isolated slab with 6 metal-atom layers built from bulk ferroelectric Pca21 Hf₀.₅Zr₀.₅O₂ in the (111) orientation, polar axis c, Hf and Zr in alternate planes, with 1 × (OH⁻ added on the positive face and H⁺ added on the negative face), doped with 1 Ti for Hf per 45 Å² cell, dopants in the outermost cation layer at the polarization's positive face by PBEsol on r²SCAN+rVV10 geometries (remark: not checked against measurements) -> E_sol (from rutile TiO₂, releasing m-HfO₂) -0.007 eV per Ti
substrate-free ZrO₂ film 6 cation layers thick, cut parallel to the (001) plane of the monoclinic P21/c crystal, 2x1 cell, bare film, Ti-doped at 1 Zr sites, cell area 54 Å², dopants in the 2nd cation layer by r²SCAN on r²SCAN+rVV10 geometries (remark: not checked against measurements) -> E_sol (from rutile TiO₂, releasing m-ZrO₂) 0.024 eV per Ti, doping-induced change in the vacuum level difference (dopant-side surface minus opposite surface) 0.03 eV